1. K1 La1 O6 Sn2 (space group P4/mmm): HSE06@PBE calculated band gap 3.16 eV
2. Ag2Li2TiS4 (space group Aem2): HSE06 calculated band gap 2.56 eV
3. CuMg5 (space group P4/mmm): SevenNet-0 (machine-learned potential) bulk modulus 46 GPa
4. Al1 Co1 Nb1 Pt1 (space group F-43m): BLYP calculated band gap 0.00 eV
5. Ca1 Cs2 S4 Zn2 (space group C2/m): PET-OMAD-S (machine-learned potential) (remark: without LO-TO splitting) highest zone-center phonon 319 cm-1
6. Fe1 Mg5 Ni2 O8 (space group P4/mmm): r2SCAN (remark: not the ground state) formation energy -2.28 eV/atom
7. Hg2SeTe (space group I212121): Stillinger-Weber (force field) volume 30.8 Å³/atom
8. Bi3 Cu4 K1 (space group P4/mmm): WC volume 22.2 Å³/atom
9. Br2 Cd1 I4 In1 Rb1 (space group C2), biaxially strained by -0.75% in the (001) plane: r2SCAN calculated band gap 2.40 eV
10. C3H3IO2 (space group Cmce), at 0.5 gigapascals: r2SCAN+rVV10 calculated smallest direct gap 2.788 eV
11. B6 Sc1 V2 (space group P6/mmm), P6/mmm ordered phase, 42% dissimilar pairs: optB88-vdW (remark: doubtful: it includes the strain energy of another functional's geometry) formation energy -0.80 eV/atom
12. Cd1 Cr1 Pt2 (space group P4/mmm), -1.2% [110] uniaxial strain: r2SCAN magnetic moment 0.00 μB/atom
13. carborundum (SiC) (space group P-4m2), biaxially strained by +1% in the (001) plane: LDA density of states within about 0.2 eV of the Fermi level 0.260 states/eV per atom, energy relative to the unstrained cell 2.001 meV/atom, mean in-plane stress, positive in tension 2.882 GPa
14. Cu2Pt (space group P-3m1): WC density of states within about 0.2 eV of the Fermi level 0.345 states/eV per atom, mean Fermi velocity 8.461 10⁵ m/s
15. O1 Sc2 Y2 (space group P4/mmm), at 2 gigapascals: r2SCAN-L volume 21.1 Å³/atom
16. Cs2NaIrO6 (space group Fm-3m): PBEsol Poisson's ratio (Hill average) 0.277, longitudinal speed of sound in a polycrystal 3.501 km/s, transverse speed of sound in a polycrystal 1.946 km/s, elastic Debye temperature 256.4 K